Computed values

Compound, Space group, System, Method, Result
Zn2Pd8Sb, C2/m, -, DFT (r2SCAN), energy of formation -0.40 eV per atom
InCu3AuCo, P3m1, on the lattice of PdAuCu3In, DFT (r2SCAN), net moment 0.32 μB per atom